Computed values

KTlMn2Cl6 (C2/c) / r2SCAN+U+rVV10 / formation energy: -1.61 eV per atom